Calculated properties

GdUIr₂ (space group P2₁/m, monoclinic) / r2SCAN meta-GGA / plasma frequency 3.40 eV / rms Fermi velocity ⟨v_F²⟩^(1/2) 3.79 ×10⁵ m/s / resistivity–mean free path product (ρλ) 19.3 ×10⁻¹⁶ Ω m² / ωp,min 3.23 eV / plasma frequency along the direction where it is highest 3.54 eV / electrical resistivity times electron mean free path (ρ·λ) for transport along the best axis 18.4 ×10⁻¹⁶ Ω m²
Ag3Ni3PtO8 (space group C2/m) / r2SCAN+U / saturation magnetisation μ_0M_s 0.19 T / spin polarisation P(EF) 97 %